## Pt2RbTe3 in R-3m, element: Rb
a learned potential, harmonic, on a structure that the potential relaxed and DFT didn't results
lowest optical phonon at Γ (negative if imaginary) by a learned potential: 44 cm⁻¹
highest phonon at Γ without the LO shift by a learned potential: 196 cm⁻¹
lowest phonon among the waves that double the cell (negative if imaginary) by a learned potential: 19 cm⁻¹
most imaginary phonon (negative, or 0 if there is none) by a learned potential: 0 cm⁻¹
top of the phonon spectrum by a learned potential: 196 cm⁻¹
mean phonon frequency by a learned potential: 118 cm⁻¹

## AgAsSr in P63/mmc, element: Sr
PET-MAD, harmonic (on a structure that the potential relaxed and DFT didn't) results
lowest optical phonon at Γ (negative if imaginary) by a learned potential: 60 cm⁻¹
highest phonon at Γ without the LO shift by a learned potential: 171 cm⁻¹
lowest phonon among the waves that double the cell (negative if imaginary) by a learned potential: 41 cm⁻¹
most imaginary phonon (negative, or 0 if there is none) by a learned potential: 0 cm⁻¹
top of the phonon spectrum by a learned potential: 203 cm⁻¹
mean phonon frequency by a learned potential: 111 cm⁻¹

## Cd4KP3 in P4/mmm
PET-MAD, harmonic (on a structure that the potential relaxed and DFT didn't) results
lowest optical phonon at Γ (negative if imaginary) by a learned potential: 42 cm⁻¹
highest phonon at Γ without the LO shift by a learned potential: 266 cm⁻¹
lowest phonon among the waves that double the cell (negative if imaginary) by a learned potential: 7 cm⁻¹
most imaginary phonon (negative, or 0 if there is none) by a learned potential: 0 cm⁻¹
top of the phonon spectrum by a learned potential: 275 cm⁻¹
mean phonon frequency by a learned potential: 133 cm⁻¹

## Cs3CuO3 in P-62m
PET-OMat, harmonic (on a structure that the potential relaxed and DFT didn't) results
lowest optical phonon at Γ (negative if imaginary) by a learned potential: 29 cm⁻¹
highest phonon at Γ without the LO shift by a learned potential: 580 cm⁻¹
lowest phonon among the waves that double the cell (negative if imaginary) by a learned potential: -19 cm⁻¹
most imaginary phonon (negative, or 0 if there is none) by a learned potential: -19 cm⁻¹
top of the phonon spectrum by a learned potential: 589 cm⁻¹